a-InGaZnO₄ (6.9 OH/nm²), band of the O-H stretch of weakly hydrogen-bonded OH bonded to two Zn (one mode per cell) at the reacting site after the step O-H* + MoO2Cl2 → O-MoO2Cl* + HCl, slab model with a cell area of 1.2 nm² by r2SCAN+rVV10 (remark: not checked against measurements; one small patch, and a learned potential made the glass; the product may have lower forms) => per-cell infrared absorption intensity for light polarized normal to the surface 48 km/mol
a-SiO₂ (4.1 OH/nm²), band of the symmetric Si-O stretch of OH bonded to Si (one mode per cell) at the reacting site before the step O-H* + (O)2Hf(C5H5)(NMe2)* → (O)3Hf(C5H5)* + HNMe2 (earlier: HfCp(NMe2)3 binds at O-H and loses NMe2 as HNMe2, then the grafted group loses NMe2 as HNMe2 to another O-H), slab model with a cell area of 1.5 nm² by rev-vdW-DF2 (remark: not checked against measurements; one small patch, and a learned potential made the glass) => per-cell infrared absorption intensity for light polarized normal to the surface 34 km/mol
β-Si₃N₄(0001) with surface densities of 6.0 nm⁻² for NH₂ and 6.0 nm⁻² for NH, band of the antisymmetric Si-N stretch of NH bonded to two Si (one mode per cell) at the reacting site after the step N-H* + SiPh(OMe)3 → N-SiPh(OMe)2* + MeOH, slab model with a cell area of 1.5 nm² by r2SCAN+rVV10 (remark: not checked against measurements; the product may have lower forms) => per-cell infrared absorption intensity for light polarized normal to the surface 110 km/mol
uncovered (111) face of copper, band of the rock of CH3 bonded to Si (the highest in wavenumber of 3 such; 3 modes per cell) at the reacting site after the step SiMe3(NMe2) → SiMe3* + NMe2*, slab model with a cell area of 0.9 nm² by GGA-PBEsol (remark: not checked against measurements; the product may have lower forms) => per-cell infrared absorption intensity for light polarized normal to the surface 39 km/mol
hydroxylated hexagonal La2O3(0001), with 10.0 OH per nm², band of the bend of OH bonded to three La (mixed with the bend of OH bonded to Hf and two La; the 3rd highest in wavenumber of 3 such; 6 modes per cell) at the reacting site after the step O-H* + HfCl4 → O-HfCl3* + HCl, 1.2 nm² cell by r2SCAN+rVV10 (remark: not checked against measurements; one of several forms of this termination; the product may have lower forms; less sure, as it couples to atoms that were held) => per-cell infrared absorption intensity for light polarized normal to the surface 7.0 km/mol
Si(001)-2×1 surface without adsorbates, band of the symmetric N-H stretch of NH2 bonded to Ge (one mode per cell) at the reacting site after the step NH3(g) → NH2* + H* (at neighbouring atoms of two dimers in one row (bare Ge and bare Ge)), slab model with a cell area of 2.4 nm² by GGA-PBEsol (remark: not checked against measurements; the product may have lower forms; rough, from few k-points) => IR intensity per cell summed over both in-plane directions 34 km/mol
bare Ir(111), band of the Hf-N stretch of N bonded to two C and Hf (mixed with the rock of CH3 bonded to N; one mode per cell) at the reacting site after the step Hf(NMe2)4 → Hf(NMe2)3* + NMe2*, 1.0 nm² cell by r2SCAN+rVV10 (remark: not checked against measurements; the product may have lower forms) => per-cell infrared absorption intensity for light polarized normal to the surface 6.8 km/mol
uncovered (110) face of molybdenum, band of the rock of CH3 bonded to Al (the lower in wavenumber of 2 such; one mode per cell) at the reacting site after the step AlMe3 → AlMe2* + Me*, slab model with a cell area of 1.1 nm² by r2SCAN+rVV10 (remark: not checked against measurements; the product may have lower forms) => per-cell infrared absorption intensity for light polarized normal to the surface 0.0 km/mol